Computed values

PdInF₅ (P2₁) was studied in r2SCAN, where its net spin moment equals 0.00 μ_B/atom.